First-principles data

compound	symmetry	case	method	result	experimental value
antiperovskite Sc3InN	Pm-3m	-3% uniaxial strain along [111]	r2SCAN meta-GGA	unit-cell parameter a 4.428 Å; mass density 5.048 g/cm³; mean nearest-neighbour (NN) spacing 2.390 Å; smallest first-neighbour distance of scandium 2.214 Å; maximum first-shell Sc–neighbour separation r_max 2.214 Å; average strain perpendicular to the loading direction 0.579 %	unstrained Sc3InN (cubic, Pm-3m): a = 4.448 Å
TiSn2S3Se3	R3	-	r2SCAN+D3(BJ)	unit-cell parameter a 6.399 Å; lattice parameter c 18.08 Å; mass density 4.806 g/cm³; mean nearest-neighbour (NN) spacing 2.524 Å	-
CoV	P4/mmm	-	r2SCAN meta-GGA	unit-cell parameter a 2.578 Å; lattice parameter c 3.433 Å; mass density 7.996 g/cm³; mean nearest-neighbour (NN) spacing 2.504 Å; average nearest-neighbor distance around V (CN = 12) 2.529 Å	-
GdAlTe2	P1	-	DFT (PBEsol)	unit-cell parameter a 4.185 Å; lattice parameter b 4.287 Å; lattice parameter c 6.125 Å; mass density 7.066 g/cm³; mean nearest-neighbour (NN) spacing 2.843 Å; average nearest-neighbor distance around Gd (CN = 9) 3.153 Å	-